Simulation summary

Calculations on the complex formed by substitutional vanadium on the silicon site and a carbon self-interstitial in 4H-SiC (4H polytype, charge +1, spin 1, on the quasi-cubic site of Si, about C3v symmetry, nucleus: Si with 4 C at 1.85 to 1.90 Å, 3.21 Å from the atom with the most spin, mean of 6 alike) with r2SCAN on HSE06 geometries (remark: the ground state is unsure; the isotropic part lacks core polarization) yield an isotropic part of the ²⁹Si hyperfine tensor of -7.57 MHz and an anisotropic part b of the silicon-29 hyperfine interaction (where A∥ = a + 2b) of -0.42 MHz.